DFT results

r²SCAN shifted to the HSE06 gap + SOC gives TlK4Br5 (Immm, #71) a n∞ of 1.75, an optical permittivity ε_opt of 3.06, a n at 589 nm of 1.80, an optical birefringence (λ → ∞) of 0.033, a Δn at 589 nm of 0.049 and a V-number of 21.